DFT results

1. Rb2In2B2P4O16(OH)2 [P-1]: DFT-r2SCAN ΔE_f -2.30 eV/atom
2. PbThF6 [P2/c]: r2SCAN+rVV10 Pb 6s electron count per atom (filled states) 1.9, mean energy of the filled lead 6s states measured from the valence band edge -3.81 eV, Pb 6p electron count per atom (filled states) 0.6, mean energy of the filled lead 6p states measured from the valence band edge -3.16 eV, Th 6d electron count per atom (filled states) 1.1, mean energy of the filled thorium 6d states measured from the valence band edge -3.46 eV
3. Hf5Rh2In4 [Pbam]: DFT-r2SCAN calculated band gap 0.00 eV
4. KNiCl3 [P63cm]: r2SCAN+U shifted to the HSE06 gap threshold energy for direct absorption of 1 per micrometer 4.53 eV, calculated onset energy in excess of the band gap E_g 0.06 eV, threshold energy for direct absorption of 10 per micrometer 4.71 eV, α at 589 nm (direct transitions only) 0.00 per μm, ideal solar cell efficiency for a 0.5 μm thick absorber with direct absorption only 0.0 %
5. Ca2CeS4 [Pbam]: DFT-HSE06 calculated band gap 2.21 eV
6. HgSnSe [P3m1]: r2SCAN+rVV10 Im ε_inter at ħω = 0.5 eV 0.03, Im ε_inter at ħω = 0.75 eV 3.6, Im ε_inter at ħω = 1 eV 8.1, Im ε_inter at ħω = 1.25 eV 20, Im ε_inter at ħω = 1.5 eV 24, Im ε_inter at ħω = 2 eV 30
7. Sc2CoAgC [P4/mmm]: DFT-r2SCAN ΔE_f -0.40 eV/atom
8. CaPd4Si4 [P42/nmc]: DFT-r2SCAN resistivity × MFP, worst axis 21.2 ×10⁻¹⁶ Ω m²
9. CsVOCl4 [C2]: r2SCAN+rVV10 Pugh's ductility index (B/G) 2.04, longitudinal sound velocity 2.73 km/s, shear sound velocity 1.49 km/s, mean acoustic wave velocity 1.66 km/s, T_D 166 K, lower limit of lattice thermal conductivity 0.36 W m-1 K-1
10. C9H20Br5N [I-4]: r2SCAN+rVV10 energy above the hull (EAH) 114 meV per atom, E_coh 3.83 eV/atom, calculated density 2.26 g/cc
11. vanadium metal [Pm-3n]: DFT-r2SCAN d ln M/d ln V 9.36, bulk modulus under hydrostatic loading 190 GPa [experiment: V (Im-3m): bulk modulus = 161.9 GPa (isothermal)]
12. RhPt2Zn5 [I4/mmm]: DFT-r2SCAN DOS at E_F with SOC 0.25 per eV per atom, cohesion energy calculated with SO coupling 3.33 eV/atom
13. Ba3Fe10SnO20 [C2/m]: r2SCAN+U calculated band gap 2.77 eV
14. Li4Sn3Se8 [R-3m]: DFT-r2SCAN m_e* 0.47 mₑ
15. Mg8PtZn2 [C2/m]: DFT-r2SCAN spectral width of the hyperbolic regime 0.00 eV, mean interband ε″ (800–2500 nm) 46
16. Rb6Au2S [Pnnm]: DFT-r2SCAN NN Rb–S separation 3.21 angstrom, NN Rb–Au separation 3.48 angstrom